Q: What does r2SCAN meta-GGA give for rhombohedral CsCrTe2 [R-3m]?
A: The net magnetization is 0.0 Bohr magnetons per atom.

Task: estimate the r2SCAN meta-GGA result for Y4N2S3 [R-3m].
Answer: net magnetization 0.0 Bohr magnetons per atom

Q: What does r2SCAN+rVV10 give for monoclinic Sn2GeBr6 [C2/m]?
A: The net magnetization is 0.0 Bohr magnetons per atom.

Q: What does r2SCAN meta-GGA give for monoclinic Ca2PbMoO6 [P21]?
A: The net magnetization is 0.0 Bohr magnetons per atom.

Q: What does r2SCAN meta-GGA give for tetragonal SrRe2O8 [P4/nnc]?
A: The net magnetization is 0.0 Bohr magnetons per atom.

Q: What does optB86b-vdW give for tetragonal SrY2S2F4 [I4mm]?
A: The net magnetization is 0.0 Bohr magnetons per atom.

Q: What does r2SCAN+rVV10 give for SrPtSb [P-6m2]?
A: The net magnetization is 0.0 Bohr magnetons per atom.

Task: estimate the r2SCAN meta-GGA result for tetragonal LaPd2Sb2 [P4/nmm].
Answer: net magnetization 0.0 Bohr magnetons per atom

Task: estimate the r2SCAN meta-GGA result for rhombohedral Ba2Cd2P [R-3m].
Answer: net magnetization 0.0 Bohr magnetons per atom

Q: What does r2SCAN meta-GGA give for rhombohedral ordered Li2Ge0.5Si0.5 [R3m]?
A: The net magnetization is 0.0 Bohr magnetons per atom.

Q: What does r2SCAN meta-GGA give for HfZr [P4/mmm]?
A: The net magnetization is 0.0 Bohr magnetons per atom.

Task: estimate the r2SCAN meta-GGA result for tetragonal Na2MgSiS4 [I-4].
Answer: net magnetization 0.0 Bohr magnetons per atom